## baddeleyite-type hafnium oxide, tungsten-zirconium pair (W_{Hf}–Zr_{Hf}), charge 0, spin 1, about C1 symmetry, nucleus: O with 1 Zr at 2.04 Å, 1 W at 2.05 Å and 1 Hf at 2.11 Å, 2.05 Å from the atom with the most spin
DFT-HSE06 results
isotropic part of the ¹⁷O hyperfine tensor: 2.38 MHz
A_dip(¹⁷O) (A∥ = A_iso + 2A_dip): -2.87 MHz
¹⁷O quadrupole coupling constant: -2.86 MHz
electric field gradient asymmetry parameter: 0.26
integrated spin magnetization in the atom's Voronoi volume: 0.084 electrons
PAW-sphere s spin population of the atom: -0.001 electrons

## a single Co adatom on Rh(110)
DFT-PBEsol results
remark: the same calculation in r2SCAN+rVV10 missed its lab check on metal adatoms
adatom adsorption energy E_ads (gas-phase atom as zero, negative if bound): -5.188 eV

## non-crystalline InGaZnO₄, In atom (with a share of the trapped electrons; neighbours O at 2.09, 2.15, 2.19 and 2.45 Å; nearest metal Zn at 2.65 Å; 1.82 Å from the defect) at an O vacancy holding one H (charge -1; as H on metal; the missing O was bonded to 2 In, 1 Ga and 1 Zn; nearest metals In at 1.8 Å, Zn at 1.9 Å, Ga at 2.3 Å, In at 2.6 Å and Zn at 3.0 Å)
LAK on r²SCAN geometries results
remark: such values missed their lab check, which had only other elements; a learned potential made the glass; it may ionize in a larger cell; metals trap two of the electrons, and in HSE06 such forms are almost never as stable as charge +1
¹¹⁵In C_Q: -316 MHz
quadrupolar asymmetry parameter η_Q: 0.28

## zirconium carbide in Fm3̄m, vacancy-assisted rhodium migration, substitutional on the Zr site, paired with V_Zr
optB86b-vdW on r²SCAN geometries results
remark: not checked against measurements
impurity–vacancy binding energy (positive if attractive): 2.21 eV

## an extra Co atom in amorphous SiO2 of low density, charge -1, Fermi level at mid-gap, mean over cells' lowest sites
DD-PBE0 on r²SCAN geometries results
remark: not checked against measurements; the glass is a bond-switching model
formation energy with μ_Co set to the energy of an isolated Co atom: 3.18 eV

## loss of CH₃CH(CH₂)CH₃ from adsorbed Al(CH₃CH(CH₂)CH₃)(CH₃O), giving Al(CH₃O)* + CH₃CH(CH₂)CH₃* on Al-terminated D023-ZrAl₃(110)
harmonic transition-state theory on optB88-vdW//rev-vdW-DF2 results
remark: the same calculation in rev-vdW-DF2 missed its lab check on barriers
lg(k_fwd/s⁻¹) at 200 °C: 3.0
lg(k_fwd/s⁻¹) at 300 °C: 4.8
lg(k_fwd/s⁻¹) at 400 °C: 6.0
300 °C reverse rate constant per site at unit coverages, log10(k/s⁻¹): 11.2

## reaction HI* → H* + I* on Ni/Si-terminated NiSi(111) precovered with 6.0 I per nm², periodic surface cell of 1.16 square nanometres
optB88-vdW//rev-vdW-DF2 results
remark: the same calculation in rev-vdW-DF2 missed its lab check on clean surfaces' barriers; the clean surface was searched harder than the layer; the clean surface's value is doubtful
difference in gas-referenced transition-state energy between the covered and clean surfaces (covered − clean): 0.83 eV

## α-cristobalite SiO₂(101) slab with single (Q3) silanols at a coverage of 4.9 nm⁻², O atom (in C8H24GeO2SbSi2; bonded to C and Ge; accepting an H bond from O; one of 2 alike) of the adsorbed product of the step O-Ge(OMe)3* + Sb(SiMe3)3 → O-Ge(OMe)2(Sb(SiMe3)2)* + SiMe3(OMe) (earlier: Ge(OMe)4 binds at O-H and loses OMe as MeOH), adsorbed at an areal density of 0.61/nm²
r²SCAN ΔSCF on r²SCAN+rVV10 geometries results
remark: its lab check passed, but had no case like this; the product may have lower forms; less sure, as electrons probably drifted into a level that the hole pulls down
O 1s BE (vs. E_vac of the adsorbate-free surface, one-point calibration to experiment): 537.60 eV
ΔBE(O 1s) vs. the substrate peak: -0.37 eV
core-hole screening contribution to the O 1s BE shift relative to the substrate signal: -0.73 eV

## vacuum-separated ZrO₂ (111) slab containing 6 cation layers and constructed from the monoclinic structure (space group P21/c), bare film, 1 Zr replaced by Ti per 49 Å², dopants in the first cation layer
PBEsol on r²SCAN+rVV10 geometries results
remark: the same calculation in r2SCAN+rVV10 missed its lab check
Ti segregation energy relative to the film centre (negative if favourable): -0.333 eV per Ti

## reaction Hf(N(CH3)2)3(Cp)* → Hf(CH3NCH2)(N(CH3)2)2(Cp)* + H* on Hf/N-terminated HfN(100)
harmonic transition-state theory on optB88-vdW//rev-vdW-DF2 results
remark: the same calculation in rev-vdW-DF2 missed its lab check on barriers
lg(k_fwd/s⁻¹) at 200 °C: 2.8
lg(k_fwd/s⁻¹) at 300 °C: 4.6
lg(k_fwd/s⁻¹) at 400 °C: 5.8
300 °C reverse rate constant per site at unit coverages, log10(k/s⁻¹): -6.3
log10 of the reactive uptake coefficient per gas-surface collision at T = 300 °C: 0.0

## zinc-blende AlP in F-43m, Ta on Al's site, charge +2, no free-carrier scattering, 1e20 defects/cm³
HSE06 (partly with r²SCAN force constants) + T-matrix and Boltzmann transport results
remark: the same calculation in r2SCAN missed its lab check on dopants that give free carriers; from a small supercell, whose images affect the defect strongly
average defect scattering rate of 1 THz phonons from mass contrast alone: 1.6 ns⁻¹
average defect scattering rate of 1.5 THz phonons from mass contrast alone: 17 ns⁻¹
average defect scattering rate of 2 THz phonons from mass contrast alone: 260 ns⁻¹
average defect scattering rate of 3 THz phonons from mass contrast alone: 110 ns⁻¹
average defect scattering rate of 4 THz phonons from mass contrast alone: 65 ns⁻¹
average defect scattering rate of 6 THz phonons from mass contrast alone: 65 ns⁻¹

## Zn_Al near the a-Al₂O₃/a-InGa₃Zn₂O₈ interface, 0.2 Å deep in the a-InGa₃Zn₂O₈ layer measured from interface 1, bonded to 5 O
TASK results
remark: one site in one model; one charge is only metastable; the glass itself may hold the carrier; the same calculation in HSE06 missed its lab check
defect level (0/-1) above E_V of a-InGa₃Zn₂O₈: -0.26 eV

## single In atom adsorbed at the B step edge (triangular microfacet) of Pd(111)
r²SCAN+rVV10 results
remark: the slab's magnetism may be an artefact
total-energy difference, adatom at the base of the step minus adatom on the terrace: -0.777 eV

## non-crystalline In-Zn oxide of metal composition In:Zn = 1:5, O atom (bonded to 1 In and 3 Zn at 1.91 to 2.22 Å) (the lower in coupling of 2 such), quenched sample no. 4, free of defects
LAK on r²SCAN geometries results
remark: such values missed their lab check; a learned potential made the glass
¹⁷O quadrupolar coupling constant C_Q: 2.29 MHz

## clean rutile GeO₂ (110) surface, ordered monolayer of the carboxylic acid C9H18O2 (R-COOH → RCOO* + H*, R = octyl, H* on a surface anion)
optB88-vdW on rev-vdW-DF2 geometries results
remark: not checked against measurements; sensitive to the slab's thickness; a small difference, which magnifies errors; at one density or more, protons moved, so the layer isn't quite the equation's product
ΔE_rxn per additional molecule for a coverage change from 3.74 to 4.20 nm⁻² (exothermic if negative): -1.3 eV

## near-interface Ge vacancy in SiO₂/Si₀.₅Ge₀.₅(001) (Si₀.₅Ge₀.₅ pseudomorphic to Si), depth in Si₀.₅Ge₀.₅ = 6.2 Å relative to interface 2, first-shell neighbours 2×Ge, 2×Si
DFT-HSE06 results
remark: one site in one model; one charge is only metastable; not converged with the cell's size; this method missed its lab check
ε_vert(+1→0) − E_VBM(Si₀.₅Ge₀.₅): -0.02 eV
E_rel (q: +1 → 0, after the vertical transition): 0.29 eV
1D configuration coordinate offset ΔQ, charge states +1/0: 8.9 amu^½ Å

## 4H-silicon carbide in P6₃mc, carbon-chlorine pair (C_{Si}–Cl_{C}), 4H polytype, charge 0, spin 1/2, on the hexagonal site of C and the quasi-cubic site of Si, about Cs symmetry, nucleus: Cl with 3 Si at 2.18 to 2.51 Å, part of the defect, 2.51 Å from the atom with the most spin
DFT-HSE06 results
remark: the isotropic part lacks core polarization; in a test radical the isotropic part was over 25% off the all-electron value
³⁵Cl isotropic hyperfine coupling constant: 34.8 MHz
axial part b of the chlorine-35 hyperfine interaction (where A∥ = a + 2b): 2.67 MHz

## bilayer of GaSe-type GaInS2 (S-In-Ga-S from the bottom) on GaSe-type GaInS2 (S-Ga-In-S from the bottom) in AbbA BaaB stacking, stacking listed bottom to top, anions in uppercase
rev-vdW-DF2 results
remark: not checked against measurements
interlayer separation measured between the facing planes of atoms: 3.025 Å
wavenumber of the rigid-layer shear mode: 14.3 cm⁻¹
rigid-layer compressional mode frequency: 29.2 cm⁻¹

## gaseous SeCl(NH2), name: amidochloroselenium
binary-encounter-Bethe (BEB) theory on G0W0 levels//ωB97X-D3(BJ) results
remark: not checked against measurements
total ionisation cross section σ_ion for 70 eV electrons: 10.6 Å²
total ionisation cross section σ_ion for 100 eV electrons: 10.1 Å²
total ionisation cross section σ_ion for 200 eV electrons: 7.72 Å²
total ionisation cross section σ_ion for 500 eV electrons: 4.39 Å²
total ionisation cross section σ_ion for 1000 eV electrons: 2.63 Å²

## hydrogen-doped α-Ga₂O₃, R-3c, with H substituting for 1.04% of the O atoms (6.5×10²⁰ /cm³), periodic dopants in the neutral charge state, lattice vectors of the r2SCAN-relaxed undoped host, spin-orbit effects omitted
TASK on r²SCAN geometries results
remark: not checked against measurements
VBM energy of the doped crystal relative to the pristine VBM, after alignment at the host cores: -0.017 eV
Bloch spectral weight of the VB edge: 96 %
atom-projected weight of H at the valence band edge E_V: 0.0 %
ΔE_C on doping (host-core aligned): 0.049 eV
Bloch spectral weight of the CB edge: 97 %
CBM weight on H: 0.6 %

## F-covered monoclinic ZrO₂(1̄11), 18.0 F atoms/nm², ligand transfer F* + NbCl5 → Cl* + NbFCl4, which hands Cl to a top Zr atom (originally bonded to 5 F and 3 O), in-plane supercell area: 1.33 nm2
rev-vdW-DF2//r²SCAN+rVV10 results
remark: not checked against measurements; other bonds change too; the product has a lower form; the starting site has a lower form; the surface is metastable, as it has a lower form
reaction energy at infinite separation of both reactants and products: 0.96 eV
E_des of the gaseous product: 1.05 eV

## 2H-tungsten disulfide, nitrogen-vacancy pair (N_{S}–V_{S}), 2H polytype, at the measured lattice, charge -1, C1 symmetry, local vibrational mode: the 3rd highest of 4
DFT-r2SCAN results
harmonic ¹⁴N → ¹⁵N isotope shift for the defect N atom: -17.5 cm⁻¹

## interstitial H near the interface of SiO2 on Si(001) under 1.5% biaxial compression, 1.4 Å into the amorphous SiO2 from interface 1, bonded to 1 Si at charge +1, bonded to 1 O at charge -1
DFT-HSE06 results
remark: one site in one model; one charge is only metastable; its rebonding leaves an atom further out short of a bond; the H stays a proton, with its electrons on the stack's own atoms; this method missed its lab check
energy of the +1/0 charge transition level above the valence-band maximum of silicon: 1.46 eV
E_CBM(Si) − ε(+1/0): -0.51 eV
defect level (+1/0) above E_V of a-SiO₂: 5.08 eV
E_CBM(a-SiO₂) − ε(+1/0): 2.39 eV
energy of the +1/-1 charge transition level above the valence-band maximum of silicon: 1.27 eV
E_CBM(Si) − ε(+1/-1): -0.32 eV

## periclase (magnesium oxide), antimony-for-magnesium substitution (Sb_{Mg}), charge -1, defect conc. 1E20 cm-3, w/o free-carrier scattering
PBEsol (partly with r²SCAN force constants) + T-matrix and Boltzmann transport results
remark: the same calculation in r2SCAN missed its lab check on dopants that give free carriers; the defect's scattering is probably a little low
average phonon-defect scattering rate at 2 THz: 780 ns⁻¹
average phonon-defect scattering rate at 3 THz: 400 ns⁻¹
average phonon-defect scattering rate at 4 THz: 410 ns⁻¹
average phonon-defect scattering rate at 6 THz: 340 ns⁻¹
average phonon-defect scattering rate at 8 THz: 240 ns⁻¹
average phonon-defect scattering rate at 12 THz: 280 ns⁻¹

## 2H-aluminum nitride, yttrium-nitrogen pair (Y_{Al}–Nᵢ), charge state 0, total spin 1/2, point group approx. Cs
DD-PBE0 on HSE06 geometries results
net spin magnetization summed over all Al sites: 0.05 electrons
net spin magnetization summed over all N sites: 0.90 electrons
net spin magnetization summed over all Y sites: 0.05 electrons

## Si0.5Ge0.5(100), with OH on each dimer's Si and H on its Ge, on alternate sides of the row, band of the O-H stretch of OH bonded to Si (one mode per cell) at the reacting site after the step O-H* + Hf(NMe2)4 → O-Hf(NMe2)3* + HNMe2, 1.2 nm² cell
r²SCAN+rVV10 results
remark: not checked against measurements; one random arrangement of the alloy; the product may have lower forms
per-cell infrared absorption intensity for light polarized normal to the surface: 9.5 km/mol

## hydroxylated anatase TiO₂(001) at a terminal OH coverage of 4.7 nm⁻², C atom (bonded to H, O and C) of intact adsorbed MeCHO, adsorbed at an areal density of 0.78/nm²
r²SCAN ΔSCF on r²SCAN+rVV10 geometries results
remark: not checked against measurements; the real surface's full reconstruction is left out; at best metastable, as a reacted form is lower
initial-state part of the C 1s shift (relative to C bonded to H, O and C in gaseous MeCHO): 1.39 eV

## non-crystalline In-Zn oxide of metal composition In:Zn = 1:2, O atom (neighbours Zn at 1.93 Å (which has 4 O), Zn at 1.96 Å (4 O), In at 2.16 Å (6 O), Zn at 2.28 Å (5 O); 3.98 Å from the defect) at an O vacancy (charge 0; the missing O was bonded to 1 In and 3 Zn; nearest metals Zn at 1.5 Å, Zn at 1.7 Å, Zn at 1.8 Å, In at 2.8 Å and In at 2.9 Å)
DFT-r2SCAN results
remark: such values missed their lab check; a learned potential made the glass
¹⁷O quadrupolar coupling constant C_Q: 1.94 MHz
quadrupolar asymmetry parameter η_Q: 0.24

## atom of copper replacing nickel at the coincidence interface joining the (110) face of NiAl to the (0001) face of ruthenium, one impurity atom per 0.93 nm², near-coincidence match of 8:15 surface cells, in-plane rotation 30°, misfit accommodated by straining the ruthenium -0.2% and -2.2%
DFT-r2SCAN results
remark: not checked against measurements; an idealized interface, with no sites tried inside the Ru; the conductor would break within itself first
free surface segregation energy, substitutional bulk NiAl reference, solute at the Ru fracture surface, negative for binding: 0.92 eV

## non-crystalline Ga₂O₃, O atom (bonded to 3 Ga; 3.49 Å from the defect) at interstitial H (charge -1; as H on metal; nearest metals Ga at 1.6 Å, Ga at 2.3 Å, Ga at 3.0 Å, Ga at 3.1 Å and Ga at 3.2 Å)
DFT-r2SCAN results
remark: not checked against measurements; a learned potential made the glass; usually not the lowest form at this charge; without the cell's charged background, about 0.2 eV higher per unit of positive charge; with the core hole its sign may differ
initial-state O 1s binding energy relative to the average for oxygen in the defect-free film: -0.54 eV
ΔE_B(O 1s, initial state) with respect to the same site in the defect-free cell: 0.17 eV

## amorphous multicomponent oxide with In, Ga and Zn cations in a mole ratio of 2:3:1, Zn atom (bonded to 5 O; 2.75 Å from the defect) at interstitial H (charge +1; as a hydroxyl; nearest metals Ga at 2.6 Å, Ga at 2.6 Å, In at 2.7 Å, Zn at 2.8 Å and Ga at 2.8 Å)
LAK on r²SCAN geometries results
remark: such values missed their lab check; a learned potential made the glass; includes a lasting rearrangement of the glass
⁶⁷Zn NMR quadrupolar coupling parameter C_Q: -15.7 MHz

## non-crystalline In-Ga oxide of metal composition In:Ga = 3:1, In atom (neighbours O at 2.09, 2.09, 2.15, 2.17 and 2.19 Å; H at 1.92 Å; nearest metal In at 3.02 Å; 1.92 Å from the defect) at interstitial H (charge -1; as H on metal; nearest metals In at 1.9 Å, In at 1.9 Å, In at 2.4 Å, In at 3.1 Å and In at 3.2 Å)
HSE06 on r²SCAN geometries results
remark: such values missed their lab check, which had only other elements; a learned potential made the glass; usually not the lowest form at this charge
¹¹⁵In C_Q: -152 MHz
quadrupolar asymmetry parameter η_Q: 0.48